Computed values

* Aurivillius-phase SrBi2Ta2O9 [Cmc21], interstitial B: HSE06 hybrid DFT distance from the B atom to its nearest neighbour, O (charge +3) 1.37 Å, distance from the B atom to its nearest neighbour, O (charge +1) 1.47 Å
* C-type lanthanum oxide, B substituting for O (B_{O}): DD-RSH-CAM distance from the B atom to its nearest neighbour, O (charge +5) 1.37 Å, displacement of the B atom from the lattice site (charge +5) 3.01 Å, distance from the B atom to its nearest neighbour, O (charge +4) 1.37 Å, displacement of the B atom from the lattice site (charge +4) 3.13 Å, distance from the B atom to its nearest neighbour, O (charge +2) 1.38 Å, displacement of the B atom from the lattice site (charge +2) 2.51 Å
* Zn2SnO4 [P4122], B on Sn's site: HSE06 hybrid DFT distance from the B atom to its nearest neighbour, O (charge +3) 1.37 Å, displacement of the B atom from the lattice site (charge +3) 1.25 Å, distance from the B atom to its nearest neighbour, O (charge +2) 1.45 Å, displacement of the B atom from the lattice site (charge +2) 0.73 Å, distance from the B atom to its nearest neighbour, O (charge +1) 1.37 Å, displacement of the B atom from the lattice site (charge +1) 1.10 Å